Ca₄AgGeN₂ (Amm2)
functional: DFT-LDA
density of states within about 0.2 eV of the Fermi energy: 0.184 states/eV per atom

CuInSn₆ (R3̄), under uniaxial strain of -3.6% in the [11̄00] direction
functional: r2SCAN meta-GGA
remark: doubtful
density of states within about 0.2 eV of the Fermi energy: 0.374 states/eV per atom
elastic strain energy: -14.00 meV atom⁻¹

NiAgAl4 (P3m1)
functional: PBEsol+SOC
remark: doubtful
density of states within about 0.2 eV of the Fermi energy: 0.326 states/eV per atom

Pb2Hg3SeTe4 (Immm)
functional: EV93
density of states within about 0.2 eV of the Fermi energy: 0.354 states/eV per atom